Computed values

Compound & Symmetry & Case & Functional & Magnetic moment per atom [μ_B/atom] \\
\hline
MnPd5As & P4/mmm & spins parallel & rev-vdW-DF2 & 0.63 \\
tetragonal Pt$_3$Ni$_5$ & I$\bar{4}$m2 & - & BEEF-vdW & 0.61 \\